Calculated properties

| crystal | symmetry | case | method | remark | work function [eV] | measured |
|---|---|---|---|---|---|---|
| FePtNi2 | I4/mmm | (100) surface, 3.6 Å film | BEEF-vdW | - | 5.07 | - |
| Mo2C | #58 | (010) surface, slab thickness = 10.4 Å | HISS+SOC | - | 3.69 | Mo2C (phase not stated): work function = 4.74 eV |
| MnFeAs | P-62m | (10-10) surface, 10.7 Å film | r2SCAN+rVV10 | - | 4.35 | - |
| Ru2CoCuAl2 | P4/mmm | (110) surface, 4.1 Å film | PBEsol | - | 4.68 | - |
| Ni4InSb | #63 | (110) surface, slab thickness = 10.9 Å | v2-sregTM | - | 4.46 | - |
| Pt2NiCuAl6 | #8 | (010) surface, slab thickness = 4.1 Å | r2SCAN | - | 4.70 | - |
| YSc4Hf | #38 | (010) surface, slab thickness = 9.8 Å | r2SCAN | - | 3.13 | - |
| Pt | I4/mmm | (110) surface, 21.3 Å film | PBEsol | - | 5.69 | Pt (Fm-3m): work function = 5.5 eV (single crystal, (110) face) |
| LaPdAgSn2 | #129 | (100) surface, slab thickness = 4.6 Å | rMS-RPBEl | - | 3.95 | - |
| ZrCoSi | #11 | (010) surface, slab thickness = 5.7 Å | HSE06 | - | 4.27 | - |
| HfSbTe | #71 | (100) surface, slab thickness = 5.8 Å | AM05 | doubtful | 3.76 | - |
| FeB | Pnma | (001) surface, 4.0 Å film | PBEsol | - | 4.88 | FeB (Pnma): work function = 3.6 eV |
| Cr3Pd2 | #139 | (110) surface, slab thickness = 5.9 Å | PBEsol | doubtful: the cells may be in different spin or electronic states, so their differences needn't come from the stated change | 4.88 | - |
| ScZr5Rh6 | #65 | (010) surface, slab thickness = 13.8 Å | PBEsol | - | 4.01 | - |
| TiSi2-type TiGe2 | - | (001) surface, slab thickness = 4.4 Å | r2SCAN+rVV10 | - | 3.79 | - |
| HfTa2MoC4 | #12 | (010) surface, slab thickness = 6.3 Å | r2SCAN+SOC | - | 4.01 | - |
| TaNbWMo | #216 | (110) surface, slab thickness = 4.5 Å | PBEsol | - | 4.60 | - |
| Ta2Ge | #140 | (101) surface, slab thickness = 4.0 Å | r2SCAN | - | 4.31 | - |
| PtPd6Au2 | #12 | (100) surface, slab thickness = 16.7 Å | r2SCAN+SOC | - | 5.03 | - |
| MoCu | #123 | (101) surface, slab thickness = 8.7 Å | PBEsol | - | 5.03 | - |
| Co3Pt5 | #123 | (110) surface, slab thickness = 5.7 Å | HSE06 | - | 5.07 | - |
| ErCrO4 | #88 | (001) surface, slab thickness = 5.6 Å | PBEsol | - | 4.78 | - |
| AuNiBi2 | #164 | (10-10) surface, slab thickness = 7.5 Å | HSEsol+SOC | - | 4.35 | - |
| HfNbAu | #129 | (100) surface, slab thickness = 6.8 Å | HSE06 | - | 3.69 | - |
| TiRh | - | film, in (001) orientation,, ca. 8 Å thick, outermost rhodium exchanged for iridium | PBEsol | - | 4.54 | - |
| Y2ScGaN4 | #12 | (010) surface, slab thickness = 4.9 Å | PBEsol | - | 3.61 | - |
| Ca2CuO2Cl2 | #139 | (100) surface, slab thickness = 9.6 Å | PBEsol | doubtful | 4.59 | - |
| ordered Hf0.5Ti0.5Te2 | #10 | two-dimensional (2D) nanosheet, 3-layer-thick film | TASK | - | 4.70 | - |
| Mg2Ir3Sb | #164 | (10-10) surface, slab thickness = 7.7 Å | r2SCAN | - | 4.18 | - |
| NbCoTe2 | #156 | two-dimensional (2D) nanosheet, 2-layer-thick film | LAK | doubtful | 4.81 | - |
| MnRuCoSn | #216 | (110) surface, slab thickness = 4.3 Å | r2SCAN | doubtful | 4.39 | - |
| La6ZnIn5 | #65 | (010) surface, slab thickness = 16.4 Å | r2SCAN | doubtful: the cells may differ in a second way, such as a distortion that only some of them made, so their differences needn't come from the stated change | 3.00 | - |